{"formula": "barium zinc fluoride (BaZnF4)", "sg": "Cmc2_1, #36", "case": "(010) face, 7.3 Å film", "xc": "r2SCAN+D3(BJ)-ATM", "E_vac − E_VBM [eV]": 7.63}